DFT results

- monoclinic Zn12As7Te2 (20-1) [Cm, #8]: DFT-r2SCAN surface energy σ 0.45 J m-2
- Si3C5 [I-42m], start: r²SCAN: G0W0 from r²SCAN smallest direct quasiparticle gap from G0W0 on top of r2SCAN 2.43 eV, smallest vertical gap minus band gap by single-shot GW on r2SCAN orbitals 0.00 eV
- orthorhombic KNb13O33 [Pmmm, #47]: DFT-r2SCAN D_calc 4.15 g/cm^3, energy above the convex hull of competing phases 28 meV per atom, cohesive energy Ec 6.65 eV per atom
- AgZn3Pd(PO4)3 [C2/c], (110) surface: r²SCAN+rVV10 surface energy σ 0.78 J m-2
- monoclinic Hf2N2Po [P21/m, #11]: DFT-r2SCAN compression modulus 104 GPa
- CeZrC2 [R-3m], neutral C vacancy, C-rich: DFT-r2SCAN defect formation energy -0.08 eV
- γ-Si3N4: DFT-r2SCAN electronic part of the relative permittivity at the r²SCAN level 4.90 [lab value: Si3N4 (amorphous): electronic permittivity 3.8]
- Sr2LaAl3Sn2O12 [I41/acd]: r²SCAN+rVV10 net magnetization 0.00 Bohr magnetons per atom